ScCuTe$_{2}$ [#160] / r2SCAN+rVV10 / mean atoms-in-molecules (AIM) basin volume for Cu 16.3 Å3 / mean atoms-in-molecules (AIM) basin volume for Sc 11.8 Å3 / mean atoms-in-molecules (AIM) basin volume for Te 38.0 Å3
WRb$_{2}$Br$_{2}$Cl$_{4}$ [#139] / r2SCAN+U+rVV10 / elastic tensor component C$_{11}$ 35.1 GPa / elastic tensor component C$_{12}$ 6.4 GPa / elastic tensor component C$_{13}$ 12.0 GPa / elastic tensor component C$_{33}$ 27.7 GPa / elastic tensor component C$_{44}$ 10.9 GPa / elastic tensor component C$_{66}$ 6.0 GPa
Sc6SbSe5 [C2/m] / DFT-r2SCAN / rigidity modulus 44.6 GPa / Young's modulus of elasticity 114 GPa / Poisson's ratio σ 0.27 / ρ$_{calc}$ 5.13 g/cm³ / bulk modulus −V(∂P/∂V) 83.6 GPa / universal anisotropy index A^U 1.6
Ca2LaScSe4 [P2/m] / r2SCAN+rVV10 / imaginary dielectric function ε$_{2}$ (interband only) at 3 eV 0.59 / imaginary dielectric function ε$_{2}$ (interband only) at 5 eV 6.9
Ag$_{2}$PF$_{8}$ [#164] / DFT-HSE06 / theoretical bandgap 0.00 eV
Mo3Cr3Ge2 [Pmm2] / DFT-r2SCAN / ρλ along the worst axis 14.2 ×10⁻¹⁶ Ω m² / spin polarization of the current 7 %
U$_{2}$BaCs$_{2}$Se$_{7}$ [#139] / r2SCAN+rVV10 / theoretical minimum direct band gap 0.85 eV / theoretical band gap with SOC 0.61 eV
TiLi$_{2}$Rb$_{3}$F$_{9}$ [#164] / r2SCAN shifted to the HSE06 gap / photon energy hν at the 1 per micron onset of direct absorption 6.05 eV / theoretical onset energy in excess of the band gap E$_{g}$ 0.49 eV / photon energy hν at the 10 per micron onset of direct absorption 7.55 eV / direct absorption coefficient at 589 nm 0.00 per μm / η$_{max}$ of an ideal 0.5 μm thick solar cell (direct transitions only) 0.0 %
Sr3Cu2Ge3 [Cmcm] / DFT-r2SCAN / PDOS(E$_{F}$) of strontium 4d orbitals per eV per atom of Sr 0.46 / PDOS(E$_{F}$) of copper 3d orbitals per eV per atom of Cu 0.16 / PDOS(E$_{F}$) of germanium 4s orbitals per eV per atom of Ge 0.013 / PDOS(E$_{F}$) of germanium 4p orbitals per eV per atom of Ge 0.77
LaCaTeSe [#160] / r2SCAN+rVV10 / centre of gravity of the occupied Te 5p states with respect to the Fermi energy -3.73 eV / Se 4p orbital occupancy per atom 4.9 / centre of gravity of the occupied Se 4p states with respect to the Fermi energy -4.38 eV
RuMnCr$_{2}$ [#47] / DFT-r2SCAN / L* value 78 / CIELAB a* 1 / b* value -1 / chroma (C*$_{ab}$) 1
cubic YMnNi₄ [F4̄3m, No. 216] / DFT-r2SCAN / local magnetic moment on Y -0.07 Bohr magnetons / local magnetic moment on Mn 4.14 Bohr magnetons / local magnetic moment on Ni 0.45 Bohr magnetons
NiHf$_{5}$Sb$_{3}$ [#193] / DFT-r2SCAN / PDOS(E$_{F}$) of hafnium 5d orbitals per eV per atom of Hf 0.77 / PDOS(E$_{F}$) of nickel 3d orbitals per eV per atom of Ni 0.62 / PDOS(E$_{F}$) of antimony 5s orbitals per eV per atom of Sb 0.014 / PDOS(E$_{F}$) of antimony 5p orbitals per eV per atom of Sb 0.092
SrPtP2 [P2/m] / DFT-r2SCAN / Sr-site V$_{zz}$ 3.22 ×10²¹ V/m² / EFG asymmetry (Sr) 0.17 / abs(C$_{Q}$) for Sr 23.8 MHz / highest nuclear quadrupole resonance frequency of strontium 3.95 MHz / P-site V$_{zz}$ 7.41 ×10²¹ V/m² / EFG asymmetry (P) 0.42
IrRuW$_{2}$ [#51] / DFT-r2SCAN / reflectance at 450 nm 61 % / reflectance at 550 nm 57 % / reflectance at 633 nm 58 % / reflectance at 650 nm 59 %
SnPbTe$_{2}$ [#160] / r2SCAN+rVV10 shifted to the HSE06 gap / theoretical onset energy in excess of the band gap E$_{g}$ 0.72 eV / photon energy hν at the 10 per micron onset of direct absorption 1.34 eV / direct absorption coefficient at 589 nm 80 per μm / η$_{max}$ of an ideal 0.5 μm thick solar cell (direct transitions only) 8.6 %
Cs2(HF)(HF2)Cl [Fmm2] / DFT-HSE06 / theoretical minimum direct band gap 7.07 eV / theoretical band gap with SOC 7.06 eV
CaMg2Al6O12 [P-6] / DFT-r2SCAN / electron effective mass m* 1.30 m0
Na2ZnAsH [P21/m] / r2SCAN shifted to the HSE06 gap / static refractive index n(0) 2.56 / high-frequency dielectric constant 6.53 / refractive index at a wavelength of 589 nm 2.92 / long-wavelength birefringence 0.328 / birefringence at 589 nm 0.636 / photon energy hν at the 1 per micron onset of direct absorption 2.24 eV
C20H10F6 [C2/c] / r2SCAN+rVV10 shifted to the HSE06 gap / refractive index n at 54° from [100] (λ = 589 nm) 1.51 / refractive index for 589 nm light polarised parallel to the b-axis 2.04 / n (λ = 589 nm, E at 25° to c) 2.33
AlMo$_{2}$V$_{2}$ [#12] / DFT-r2SCAN / plasma frequency ω$_{p}$ 2.39 eV / rms Fermi velocity ⟨v_F²⟩^(1/2) 1.82 ×10⁵ m/s / electrical resistivity times electron MFP 17.2 ×10⁻¹⁶ Ω m² / smallest intraband plasma frequency 2.15 eV / maximum plasma frequency 2.51 eV / best-axis ρλ 15.7 ×10⁻¹⁶ Ω m²
HfTeS$_{4}$ [#10] / r2SCAN+rVV10 / mean atoms-in-molecules (AIM) basin volume for Hf 12.4 Å3 / mean atoms-in-molecules (AIM) basin volume for Te 18.9 Å3 / mean atoms-in-molecules (AIM) basin volume for S 27.7 Å3
V$_{2}$AlGaO$_{6}$ [#146] / r2SCAN+U / elastic tensor component C$_{11}$ 375 GPa / elastic tensor component C$_{12}$ 201 GPa / elastic tensor component C$_{13}$ 141 GPa / elastic tensor component C$_{33}$ 352 GPa / elastic tensor component C$_{44}$ 64.1 GPa / elastic tensor component C$_{14}$ 17.3 GPa
MnS$_{6}$F$_{2}$ [#12] / DFT-HSE06 / theoretical minimum direct band gap 2.68 eV
Au$_{2}$Pd$_{8}$Cr [#12] / DFT-r2SCAN / plasma frequency ω$_{p}$ 4.03 eV / rms Fermi velocity ⟨v_F²⟩^(1/2) 2.92 ×10⁵ m/s / electrical resistivity times electron MFP 12.0 ×10⁻¹⁶ Ω m² / smallest intraband plasma frequency 3.90 eV / maximum plasma frequency 4.12 eV / best-axis ρλ 10.7 ×10⁻¹⁶ Ω m²
IrRh$_{6}$Cr [#123] / DFT-r2SCAN / ρλ along the worst axis 8.45 ×10⁻¹⁶ Ω m²
CrBi$_{2}$Tl$_{3}$S$_{6}$ [#12] / r2SCAN+rVV10 / maximum sphere-projected spin moment 2.77 Bohr magnetons
Co$_{8}$Fe [#139] / DFT-r2SCAN / plasma frequency ω$_{p}$ 7.06 eV / rms Fermi velocity ⟨v_F²⟩^(1/2) 5.43 ×10⁵ m/s / electrical resistivity times electron MFP 7.15 ×10⁻¹⁶ Ω m² / smallest intraband plasma frequency 7.02 eV / maximum plasma frequency 7.16 eV / best-axis ρλ 6.39 ×10⁻¹⁶ Ω m²
Ti$_{5}$Na$_{8}$O$_{14}$ [#2] / DFT-r2SCAN / m$_{e}$* (DOS) 23 m0 / N$_{c}$ at room temperature 2.8e+21 cm⁻³ / gap to the next-higher conduction band 0.00 eV / density of states effective mass of holes 21 m0 / N$_{v}$ at room temperature 2.4e+21 cm⁻³ / energy separation between the two highest valence bands 0.00 eV
Cu$_{2}$SrAs$_{2}$ [#139] / DFT-r2SCAN / real part of the dielectric function at 633 nm -0.94 / ε$_{2}$ at 633 nm 8.5
NaMnInCl4 [P21/m] / r2SCAN+U+rVV10 / abs(C$_{Q}$) for Mn 15.4 MHz / highest nuclear quadrupole resonance frequency of manganese 4.38 MHz / In-site V$_{zz}$ -3.31 ×10²¹ V/m² / EFG asymmetry (In) 0.69 / abs(C$_{Q}$) for In 61.8 MHz / highest nuclear quadrupole resonance frequency of indium 9.89 MHz
IrFe$_{4}$W [#216] / DFT-r2SCAN / density of states at the Fermi level 0.64 per eV per atom